At the ωB97X-D3(BJ) level, gaseous HfCl3(NH3)⁻ (singlet, anion of: amminetrichlorohafnium) shows a ∠(Cl–Hf–N)_max of 178 degrees.